Task: estimate the r2SCAN+U result for NiZnFrF₆ (space group #74).
Answer: magnetization M 0.00 μB/atom